RPBE-D3//r2SCAN+rVV10 gives C2H4 adsorbed on amorphous SiO2 with 4.1 Si-CH3 per nm² (coverage 0.69 per nm², intact) (remark: not checked against measurements; one small patch, and a learned potential made the glass; at best metastable, as a reacted form is lower in r2SCAN+rVV10) an electronic adsorption energy ΔE$_{ads}$, exothermic negative of -0.35 eV. r2SCAN+rVV10//rev-vdW-DF2 predicts that the reaction Co(Cp)* → Co(cyclo[CCHCHCHCH])* + H* on Co/Si-terminated CoSi(100) precovered with 13.7 Si per nm² (cell cross-section 1.17 nm^2) (remark: this method puts whole depositions too far uphill; the surface itself rearranges; the layer rearranges into a higher form than its reference, and a lower one may exist; the slab's lower magnetic state isn't used) has a ΔE$_{r}$ (each adsorbed species calculated separately) of -0.36 eV. transition-state theory on rev-vdW-DF2//r2SCAN+rVV10 predicts that the reaction Hf(OtBu)4 → Hf(OtBu)3* + OtBu* (Hf(OtBu)4 = tetrakis(tert-butoxo)hafnium) at a full inhibitor layer of ethanol (bound by EtOH → C2H5O* + ½ H2; 5.7 per nm²) on clean (0001) facet of Ru (1.57 nm² periodic slab, gas held at 10 Pa) (remark: not checked against measurements; from a constrained structure, not a true saddle; the inhibitors move aside, over an unknown barrier; with estimated vibrations) has a log10 k$_{fwd}$ (k$_{fwd}$ in s⁻¹, adsorbed reactant) at 250 °C of -25.6. transition-state theory on optB88-vdW//r2SCAN+rVV10 predicts that the reaction O-H* + Hf(NEtMe)4 → O-Hf(NEtMe)3* + HNEtMe (Hf(NEtMe)4 = tetrakis(ethylmethylamido)hafnium) at a full inhibitor layer of butanethiol (bound by BuSH + OH* → C4H9S* + H2O; 3.3 per nm²) on amorphous HfO$_{2}$ surface with an OH density of 6.7 nm⁻² (1.19 nm² periodic slab, gas held at 10 Pa) (remark: not checked against measurements; from a constrained structure, not a true saddle; one patch of a glass that a learned potential made; with estimated vibrations) has a log10 k$_{fwd}$ (k$_{fwd}$ in s⁻¹, adsorbed reactant) at 250 °C of -4.2.